According to WC, Pt3CdAg [P2/m] (remark: doubtful: it includes the strain energy of another functional's geometry) has a mixing energy relative to Pt$_{3}$Ag$_{2}$ and Pt$_{3}$Cd$_{2}$ in the R-3m structure of -40.25 meV per atom.